At the DFT (PBEsol) level, LaNa$_2$CsI$_6$ [R3, rhombohedral] shows a second-order elastic constant C$_{33}$ of 15.87 GPa, a second-order elastic constant C$_{44}$ of 4.17 GPa, a Poisson's ratio (Hill) of 0.352, a longitudinal wave velocity of the polycrystalline aggregate of 1.962 km/s, a speed of sound (shear waves, polycrystal) of 0.938 km/s and a Debye temperature from elastic wave velocities of 89.11 K.
At the hybrid DFT (HSE06) level, KInRuH6 [P312] shows a second-order elastic constant C$_{33}$ of 48.86 GPa, a second-order elastic constant C$_{44}$ of 7.26 GPa and a Poisson's ratio (Hill) of 0.321.
According to DFT (PBEsol), Ir$_3$S$_8$ [R-3, rhombohedral] has a second-order elastic constant C$_{33}$ of 191.3 GPa, a second-order elastic constant C$_{44}$ of 100.9 GPa, a Poisson's ratio (Hill) of 0.218, a longitudinal wave velocity of the polycrystalline aggregate of 5.491 km/s, a speed of sound (shear waves, polycrystal) of 3.296 km/s and a Debye temperature from elastic wave velocities of 428.8 K.
At the DFT (PBEsol) level, AlIrO$_4$ [I4$_1$md, tetragonal] shows a second-order elastic constant C$_{33}$ of 482.1 GPa, a second-order elastic constant C$_{44}$ of 134.7 GPa, a Poisson's ratio (Hill) of 0.292, a longitudinal wave velocity of the polycrystalline aggregate of 7.163 km/s, a speed of sound (shear waves, polycrystal) of 3.882 km/s and a Debye temperature from elastic wave velocities of 604.2 K.
At the DFT (PBEsol) level, Mo$_5$W$_2$Al [I4/mmm, tetragonal] shows a second-order elastic constant C$_{33}$ of 368.0 GPa, a second-order elastic constant C$_{44}$ of 112.9 GPa, a Poisson's ratio (Hill) of 0.314, a longitudinal wave velocity of the polycrystalline aggregate of 5.862 km/s, a speed of sound (shear waves, polycrystal) of 3.050 km/s and a Debye temperature from elastic wave velocities of 409.3 K.
According to DFT (PBEsol), PbGe$_9$ [I-4m2, tetragonal] has a second-order elastic constant C$_{33}$ of 94.55 GPa, a second-order elastic constant C$_{44}$ of 43.43 GPa, a Poisson's ratio (Hill) of 0.253, a longitudinal wave velocity of the polycrystalline aggregate of 4.277 km/s, a speed of sound (shear waves, polycrystal) of 2.460 km/s and a Debye temperature from elastic wave velocities of 280.1 K.
At the DFT (PBEsol) level, TlCdCsCl$_6$ [P312, trigonal] shows a second-order elastic constant C$_{33}$ of 15.80 GPa, a second-order elastic constant C$_{44}$ of 5.89 GPa, a Poisson's ratio (Hill) of 0.342, a longitudinal wave velocity of the polycrystalline aggregate of 2.500 km/s, a speed of sound (shear waves, polycrystal) of 1.224 km/s and a Debye temperature from elastic wave velocities of 126.5 K.
According to DFT (PBEsol), Ag$_2$Au$_2$CaBa [P-3m1, trigonal] has a second-order elastic constant C$_{33}$ of 67.29 GPa, a second-order elastic constant C$_{44}$ of 18.94 GPa, an intraband plasma frequency ω$_p$ (isotropic average) of 4.187 eV, an intraband plasma frequency ω$_p$ (E ∥ ab) of 4.648 eV, a directionally averaged resistivity–mean free path product of 21.24 10⁻¹⁶ Ω m² and a resistivity–mean free path product in the basal plane of 17.43 10⁻¹⁶ Ω m².
According to DFT (PBEsol), LuSi2TaO8 [I-4m2] has a second-order elastic constant C$_{33}$ of 491.3 GPa, a second-order elastic constant C$_{44}$ of 99.91 GPa, a Poisson's ratio (Hill) of 0.297, a longitudinal wave velocity of the polycrystalline aggregate of 7.216 km/s, a speed of sound (shear waves, polycrystal) of 3.875 km/s and a Debye temperature from elastic wave velocities of 582.8 K.
At the DFT (PBEsol) level, PdPt$_3$Y$_2$Si$_2$ [P3m1, trigonal] shows a second-order elastic constant C$_{33}$ of 188.8 GPa, a second-order elastic constant C$_{44}$ of 64.31 GPa, a Poisson's ratio (Hill) of 0.326, a longitudinal wave velocity of the polycrystalline aggregate of 4.562 km/s, a speed of sound (shear waves, polycrystal) of 2.317 km/s and a Debye temperature from elastic wave velocities of 296.9 K.
At the hybrid DFT (HSE06) level, MgPdYGe$_2$ [I-4m2, tetragonal] shows a second-order elastic constant C$_{33}$ of 171.8 GPa, a second-order elastic constant C$_{44}$ of 65.90 GPa, a Poisson's ratio (Hill) of 0.258, a longitudinal wave velocity of the polycrystalline aggregate of 5.116 km/s, a speed of sound (shear waves, polycrystal) of 2.921 km/s and a Debye temperature from elastic wave velocities of 363.4 K.
At the DFT (PBEsol) level, CdIn2S4 [I-4] shows a second-order elastic constant C$_{33}$ of 44.13 GPa, a second-order elastic constant C$_{44}$ of 24.19 GPa, a Poisson's ratio (Hill) of 0.273, a longitudinal wave velocity of the polycrystalline aggregate of 3.413 km/s, a speed of sound (shear waves, polycrystal) of 1.907 km/s and a Debye temperature from elastic wave velocities of 215.5 K. As measured, CdIn2S4 (phase not stated) has a Debye temperature of 320 K (80 K, calorimetric, effective value from heat capacity at this temperature).
According to hybrid DFT (HSE06), CuPd$_2$Sc$_3$ [P4/mmm, tetragonal] has a second-order elastic constant C$_{33}$ of 176.3 GPa, a second-order elastic constant C$_{44}$ of 44.52 GPa, a Poisson's ratio (Hill) of 0.298, a longitudinal wave velocity of the polycrystalline aggregate of 5.199 km/s, a speed of sound (shear waves, polycrystal) of 2.789 km/s and a Debye temperature from elastic wave velocities of 355.0 K.
According to rVV10, Pt$_4$SnS$_3$Se$_7$ [P3m1, trigonal] has a second-order elastic constant C$_{33}$ of 37.49 GPa, a second-order elastic constant C$_{44}$ of 17.92 GPa and a Poisson's ratio (Hill) of 0.271.
According to CAM-B3LYP+SOC, Na2HfTeO6 [R-3] has a second-order elastic constant C$_{33}$ of 260.8 GPa, a second-order elastic constant C$_{44}$ of 75.37 GPa, a Poisson's ratio (Hill) of 0.260, a longitudinal wave velocity of the polycrystalline aggregate of 6.556 km/s, a speed of sound (shear waves, polycrystal) of 3.732 km/s and a Debye temperature from elastic wave velocities of 542.4 K.
According to DFT (PBEsol), RhRbO$_2$ [R-3m, rhombohedral] has a second-order elastic constant C$_{33}$ of 189.2 GPa, a second-order elastic constant C$_{44}$ of 58.04 GPa, a Poisson's ratio (Hill) of 0.260, a longitudinal wave velocity of the polycrystalline aggregate of 5.716 km/s, a speed of sound (shear waves, polycrystal) of 3.254 km/s and a Debye temperature from elastic wave velocities of 455.5 K.